Simulation summary

Task: estimate the DFT (r2SCAN) result for monoclinic La₅Sn₂O₁₂ [C2/m].
Answer: theoretical energy gap 0.00 eV

Task: estimate the DFT (r2SCAN) result for a neutral Zr vacancy in Sr6ZrO8 [Fm-3m] (Zr-rich).
Answer: formation enthalpy 16.18 eV